tetragonal zinc fluoride; HSE06@PBE; theoretical smallest valence-to-conduction band gap at the same k-point: 6.093 eV [measured: band gap = 7.0 eV]
BiSbTe3 (P2_1/m), two-dimensional structure, layer count 2; HSE06@PBE; theoretical smallest valence-to-conduction band gap at the same k-point: 0.870 eV